DFT results

Calculations on GaZr2GeN [P3m1, #156] with r2SCAN meta-GGA yield an energy of formation of -0.94 eV per atom. With DD-r2SCANH with spin-orbit coupling, we obtain for cubic perovskite RbMgF3 [Pm-3m] a calculated band gap of 13.31 eV. Calculations on Se in Al48N48 at +0.9% strain with our DFT code (r2SCAN, Freysoldt) yield a (+/−) depth of -0.000320 eV and an optical ionisation energy of 0.586 eV. Calculations on HfO2: polar orthorhombic HfO2 with 4 C and 1 N added, and 3 O removed, in charge state +1, structure a8f32c with our DFT code (PBEsol) yield an energy from the start of -4.76 eV. With our DFT code (r2SCAN), we obtain for ZnTe, doped with 10^19.1 cm⁻³ P, grown at 1000 °C with anion share 0.2 (remark: in holes, at the solubility limit) a log10 of the doping limit per cm³ of 20.45. With r2SCAN meta-GGA, we obtain for Co2LiGe [Fm-3m, #225] an energy of formation of -0.07 eV per atom. With VASP (PBEsol), we obtain for GaP grown in a hydrogen ambient (10^−1.5 bar, 800 °C, anion share 0.9) with Mg at a doping level of 10^18.3 cm⁻³ and given a post-growth anneal at 625 °C a log10 of the holes per cm³ of 18.20, an acceptor level of 0.0392 eV and a supersaturation of -0.00362 eV. Calculations on SnSe, doped with 10^18.35 cm⁻³ Na, grown at 330 °C with anion share 1 with our DFT code (r2SCAN) (remark: an upper limit) yield a log10 of the compensating charge per cm³ of 12. With r2SCAN meta-GGA, we obtain for a (11-20) slab of Ga7ZnTe8 [R3m, #160] a work function of 4.94 eV. With r2SCAN meta-GGA, we obtain for AgLi5O3 [C2/m, #12] a net moment of 0.00 μB per atom. With r2SCAN meta-GGA, we obtain for platinum(II) sulfide (PtS) [P42/mmc, #131] a density of 10.10 g/cm³, an energy above competing phases of -124 meV/atom and a cohesive energy of 4.86 eV/atom. In the lab, it shows a density of 10.04 g/cm³ (cooperite, tetragonal) and a cohesive energy of 921 kJ/mol (heats of formation). Calculations on Cd2AuPd [Fm-3m, #225] with GGA-PBE yield a volume of 18.4 Å³ per atom. Calculations on TaMoBeB [Amm2] with r2SCAN meta-GGA yield a volume of 11.3 Å³ per atom. With HSE06, with the vacuum from r2SCAN+rVV10, we obtain for a (001) slab of niobium dioxide bromide (NbO2Br) [P21/m, #11] an ionisation energy by HSE06 of 7.89 eV and an electron affinity by HSE06 at the most stable face of 5.18 eV. Calculations on TaReO6 [R3] with r2SCAN+rVV10 yield a net moment of 0.00 μB per atom. Calculations on Ga3ZnAu2Pd2 [P1, #1] with r2SCAN meta-GGA yield a net moment of 0.00 μB per atom.